Computed values

Q: What does DFT-HSE06 give for Cs4SiS4 [P42/nmc]?
A: The theoretical VBM–CBM gap is 3.72 eV.

Q: What does r²SCAN+DMFT at 600 K with a fixed double counting give for VCr2Te4 [No. 12]?
A: The magnetic-ion PDOS normalized to the total DOS at the poorer DMFT gap edge (0 when the gap is absent or determined by a wide band) is 0.00 %.

Q: What does DFT-r2SCAN give for the Sn6Zn3Mg2 (101) surface [No. 63] (remark: perhaps lowered by a distortion)?
A: The E_surf is 0.40 J/m2.

Task: estimate the r²SCANh result for A-site-ordered perovskite Sn4Cu3SrO12 (remark: the magnetic order is undecided).
Answer: total magnetic moment per atom 0.15 μB/atom